Simulation summary

NiIr8 in I4/mmm, (100) surface, no spin / r2SCAN meta-GGA / surface energy: 2.86 J/m²
NaCo2B2 in I4/mmm / r2SCAN meta-GGA / net moment: 0.00 μB per atom